α-Al(110) grown on cubic Sc2O3(110) by r2SCAN+rVV10 (remark: this method failed a lab check: work of separation) → ideal work of separation 1.29 J m-2
interface between Pd3Pb and AlP(110) by r2SCAN with HSE06 band edges (remark: this method failed its lab check) → electron Schottky barrier 0.83 eV, hole Schottky barrier 1.42 eV
interface between PdTe and Si(110) by r2SCAN with HSE06 band edges (remark: this method failed its lab check) → electron Schottky barrier 0.57 eV, hole Schottky barrier 0.55 eV
Pmc21 ScAlN2(110) [wurtzite (10-10)] on F-43m BeTe(110) by r2SCAN+rVV10 with HSE06 band edges → valence band offset ΔE_v (positive if lower in BeTe) -2.33 eV, conduction band offset ΔE_c (positive if lower in BeTe) -0.51 eV
interface between Cu2Sb and 3C-SiC(100) by r²SCAN → interfacial energy σ 1.67 J m-2
CuZn(110)/CaWO4(001) by r2SCAN+rVV10 with HSE06 band edges → electron Schottky barrier 1.30 eV
a-Al0.6Ta0.4O1.9 deposited on single-layer WSe2 by r2SCAN with hybrid band edges (remark: a learned potential made the glass; this method failed its lab check) → conduction band offset (Al0.6Ta0.4O1.9 relative to WSe2) 0.874 eV, valence band offset (barrier for holes) 3.851 eV
rhombohedral BiAlO3(11-20) deposited on monoclinic YTaO4(001) by r2SCAN+rVV10 with HSE06 band edges → valence band offset ΔE_v (positive if lower in YTaO4) 0.45 eV